DFT results

Compound	Case	Method	Remark	ε_∞ along a	ε_∞ (E ∥ b)	High-frequency relative permittivity parallel to the c axis
perovskite SrTiO3:Zr (1 Zr_Ti per 4 f.u.)	pseudomorphic (110) layer, equibiaxial strain 0%, crystal symmetry P1, pseudocubic axis convention a ≤ b	GGA-PBEsol	the same calculation in PBEsol on the r2SCAN+rVV10 structure missed its lab check; for one orientation of the dopants	5.56	5.56	5.51
SrTiO3–BaTiO3 perovskite superlattice with (111) orientation	P1 phase, stress-free 3/1 cation-layer sequence, a ≤ b ≤ c along the pseudocubic axes	DFT-LDA	the same calculation in PBEsol on the r2SCAN+rVV10 structure missed its lab check	6.36	6.36	6.33
periodic (001) heterostructure of alternating B1-phase MgO and BeO layers	7 and 1 cation planes in turn, stress-free, space group Pmc21, pseudocubic axes a ≤ b	DFT-LDA	the same calculation in PBEsol on the r2SCAN+rVV10 structure missed its lab check; functionals give different space groups	3.12	3.13	3.16
rutile TiO2 with 1 Zr for Ti in 8 formula units	(101) film clamped to the lattice of RuO2, space group P-1, the ideal rutile cell's axes	GGA-PBEsol	the same calculation in PBEsol on the r2SCAN+rVV10 structure missed its lab check; for one orientation of the dopants	7.10	6.84	8.11
KNbO3 with the perovskite structure	film orientation (001), biaxial strain -1%, space group Cm (No. 8), pseudocubic frame with a ≤ b	PBEsol on r²SCAN+rVV10 geometries	this method missed its lab check; functionals give different space groups	5.84	5.84	5.04
rutile TiO2 with 1 Al for Ti and 1 Ta for Ti in 8 formula units	lowest arrangement found, stress-free, space group Cm, the ideal rutile cell's axes a ≤ b	GGA-PBEsol	the same calculation in PBEsol on the r2SCAN+rVV10 structure missed its lab check	6.40	6.40	7.46
TiO2 (anatase)	(001) film clamped to the lattice of LaNiO3, space group I41/amd, the ideal anatase cell's axes a ≤ b	GGA-PBEsol	the same calculation in PBEsol on the r2SCAN+rVV10 structure missed its lab check	6.88	6.88	6.33
anatase TiO2 with 4 Te for Ti in 8 formula units	one quasi-random cell, stress-free, space group P1, the ideal anatase cell's axes a ≤ b	GGA-PBEsol	the same calculation in PBEsol on the r2SCAN+rVV10 structure missed its lab check; the anatase cell is partly reconstructed; functionals give different forms of the anatase cell	5.96	5.62	5.90
Sr-deficient SrTiO3 perovskite (1 Sr vacancy and 2 H on interstitial sites per 8 f.u.)	unstressed, most stable arrangement identified, Pm space group, pseudo-cubic notation with a ≤ b ≤ c	GGA-PBEsol	the same calculation in PBEsol on the r2SCAN+rVV10 structure missed its lab check	5.91	5.57	5.66
TiO2/SiO2 superlattice (rutile phase, (110) stacking)	2 and 2 cation planes in turn, stress-free, space group Pma2, the ideal rutile cell's axes a ≤ b	DFT-LDA	the same calculation in PBEsol on the r2SCAN+rVV10 structure missed its lab check; its symmetry isn't settled	5.29	5.29	6.44
anatase-type TiO2 with Ti-site co-doping by 1 Y and 1 Ta per 16 formula units	stress-free P1 structure, lowest-energy arrangement identified, parent anatase axes, a ≤ b	GGA-PBEsol	the same calculation in PBEsol on the r2SCAN+rVV10 structure missed its lab check	6.37	6.41	5.86
perovskite SrTiO3 with 3 Ba for Sr in 4 formula units	lowest arrangement found, (001) film at 0% biaxial strain, space group Pm, pseudocubic axes a ≤ b	PBEsol on r²SCAN+rVV10 geometries	this method missed its lab check; for one orientation of the dopants	6.03	6.03	6.05
Ruddlesden-Popper-type Sr3Ti2O7	(001)-oriented film under -1% biaxial strain, space group I4/mmm, axes of the ideal Ruddlesden-Popper cell with a ≤ b	DFT-LDA	the same calculation in PBEsol on the r2SCAN+rVV10 structure missed its lab check; its symmetry isn't settled	5.58	5.58	5.25
rutile TiO2 with 2 Ti replaced by Al and 1 oxygen vacancy in a supercell of 16 formula units	lowest-energy configuration found, (110) film strained 50% of the way to the MoO2 lattice, space group Cm, ideal rutile axes with a ≤ b	GGA-PBEsol	the same calculation in PBEsol on the r2SCAN+rVV10 structure missed its lab check; the rutile cell can't hold a distortion that may lower it; for one orientation of the dopants	5.98	5.98	7.49
perovskite CaTiO3 supercell of 8 formula units with 1 Ti replaced by Al and another 1 by Nb	minimum-energy configuration among those sampled, fully optimized, P-1 symmetry, a ≤ b ≤ c in pseudocubic notation	DFT-LDA	the same calculation in PBEsol on the r2SCAN+rVV10 structure missed its lab check	5.89	5.89	5.88
anatase-type TiO2 with Ti-site co-doping by 2 Ga and 1 W per 8 formula units	stress-free Cm phase, most stable arrangement tested, ideal anatase frame with a ≤ b	GGA-PBEsol	the same calculation in PBEsol on the r2SCAN+rVV10 structure missed its lab check	5.99	5.91	5.65
Ruddlesden-Popper-type Ba2HfO4	sp. gr. I4/mmm, zero external stress, indexed on the ideal Ruddlesden-Popper cell, b ≥ a	DFT-LDA	the same calculation in PBEsol on the r2SCAN+rVV10 structure missed its lab check	4.42	4.42	4.56
SrTiO3 with the perovskite structure	film orientation (110), biaxial strain 0%, space group Cm (No. 8), pseudocubic frame with a ≤ b	DFT-LDA	the same calculation in PBEsol on the r2SCAN+rVV10 structure missed its lab check; its symmetry isn't settled	6.34	6.37	6.32
rutile TiO2:Be (1 Be_Ti + 1 Be_i per 16 f.u.)	minimum-energy configuration among those sampled, fully optimized, C2/m symmetry, axes as in undistorted rutile, ordered a ≤ b	DFT-LDA	the same calculation in PBEsol on the r2SCAN+rVV10 structure missed its lab check; the rutile cell is partly reconstructed; the rutile cell can't hold a distortion that may lower it	6.75	7.00	7.93
rutile-structured TiO2	(001) layer, +0.5% equibiaxial strain, I212121 space group, rutile aristotype axes a ≤ b	r²SCAN+rVV10	not checked against measurements; its symmetry isn't settled; from finite fields, so perhaps 2-3% low	6.30	6.30	7.64
rutile cell of 8 TiO2 formula units in which 2 Al and 2 Ta occupy Ti sites	lowest arrangement found, stress-free, space group Imma, the ideal rutile cell's axes a ≤ b	DFT-LDA	the same calculation in PBEsol on the r2SCAN+rVV10 structure missed its lab check	5.78	5.78	6.79
In-substituted SrTiO3 perovskite (2 In replacing Ti, 1 O vacancy, 4-f.u. cell)	most stable configuration found, fully relaxed, monoclinic Cm, pseudocubic a ≤ b ≤ c	GGA-PBEsol	the same calculation in PBEsol on the r2SCAN+rVV10 structure missed its lab check	4.60	4.41	4.61
(001) TiO2/GeO2 SL (anatase)	period of 3 + 1 cation planes, relaxed to zero stress, P-4m2 symmetry, axes a ≤ b referred to the ideal anatase cell	GGA-PBEsol	the same calculation in PBEsol on the r2SCAN+rVV10 structure missed its lab check	6.08	6.08	5.80
rutile TiO2	(001) film strained 50% of the way to the lattice of RuO2, space group P42/mnm, the ideal rutile cell's axes a ≤ b	DFT-LDA	the same calculation in PBEsol on the r2SCAN+rVV10 structure missed its lab check	7.58	7.58	8.78
LaScO3 with the perovskite structure	(111) film at 0% biaxial strain, space group Pnma, pseudocubic axes a ≤ b ≤ c	PBEsol on r²SCAN+rVV10 geometries	this method missed its lab check; functionals give different space groups	4.99	5.14	5.14
periodic (001) heterostructure of alternating B1-phase MgO and CaO layers	period of 3 + 1 cation planes, relaxed to zero stress, P4/mmm symmetry, axes a_pc ≤ b_pc	GGA-PBEsol	the same calculation in PBEsol on the r2SCAN+rVV10 structure missed its lab check	3.51	3.51	3.41
TiO2/HfO2 superlattice (rutile phase, (001) stacking)	alternating 2 and 1 cation layers, zero stress, space group P21/c, ideal rutile axes with a ≤ b	PBEsol on r²SCAN+rVV10 geometries	this method missed its lab check; the rutile cell can't hold a distortion that may lower it; functionals give different space groups	6.31	6.36	7.26
rutile cell of 8 TiO2 formula units in which 1 La and 1 P occupy Ti sites	most stable ordering identified (P1), optimized at zero stress, undistorted rutile axes labeled so that a ≤ b	DFT-LDA	the same calculation in PBEsol on the r2SCAN+rVV10 structure missed its lab check; the rutile cell is partly reconstructed	4.90	5.35	5.88
SrTiO3 with the perovskite structure	(110) film clamped to the lattice of SrNbO3, space group Cc, pseudocubic axes a ≤ b	GGA-PBEsol	the same calculation in PBEsol on the r2SCAN+rVV10 structure missed its lab check	5.81	5.81	5.51
Ruddlesden-Popper-type Sr5Ti4O13	(001) film clamped to the lattice of SrVO3, space group Ccce, the ideal Ruddlesden-Popper cell's axes a ≤ b	PBEsol on r²SCAN+rVV10 geometries	this method missed its lab check	5.92	5.92	5.60
SrHfO3-based perovskite alloy with 1 La on the Sr sublattice and 1 N on the O sublattice per 8 formula units	unstressed, most stable arrangement identified, Pm space group, pseudo-cubic notation with a ≤ b ≤ c	GGA-PBEsol	the same calculation in PBEsol on the r2SCAN+rVV10 structure missed its lab check	4.64	4.63	4.71
rutile cell of 8 TiO2 formula units in which 1 Ga and 1 V occupy Ti sites	most stable ordering identified (P1), optimized at zero stress, undistorted rutile axes labeled so that a ≤ b	GGA-PBEsol	the same calculation in PBEsol on the r2SCAN+rVV10 structure missed its lab check	6.55	6.65	7.81